formula & case & method & remark & d$_{min}$(Cl_ads–Mo_surf) [Å] & maximum bond length r$_{max}$(Cl–Mo_surf) [Å] & height relative to the topmost heavy atom of the surface before adsorption [Å] \\
\hline
uncovered (110) face of molybdenum & Cl atom (bonded to 3 Mo of the surface; one of 2 alike) of the adsorbed product of the step MoCl4* → MoCl3* + Cl* (earlier: MoCl5 dissociates at its bond to Cl), adsorbate coverage of 0.89 per nm² & r2SCAN+rVV10 & the product may have lower forms & 2.43 & 2.63 & 2.0 \\